First-principles data

Compound & System & Theory & Energy of mixing from In5GaSe6 and In5GaTe6 as such sheets [meV/atom] \\
\hline
In$_5$GaTe$_5$Se & nanosheet & GGA-PBEsol & 12.48 \\
In5GaTe4Se2 & sheet & GGA-PBEsol & 3.173 \\